## one H atom on free-standing monolayer h-BN with a Stone–Wales defect, the relaxed defect's two sides differ, and one is called the upper
r²SCAN+rVV10 results
remark: the atom heals the defect; the atom probably desorbs more easily than it passes
zero-point correction to the barrier to pass through the sheet from where it lands (from above): 0.04 eV